rev-vdW-DF2 run on CH3C(O)CC(CH3)O on the (111) surface of iridium finished: d(O_ads–Ir_surf), shortest = 2.07 Å, d(C_ads–Ir_surf), shortest = 2.17 Å, longest C–C bond in the adsorbed species = 1.50 Å, r(C–O) within the adsorbate = 1.27 Å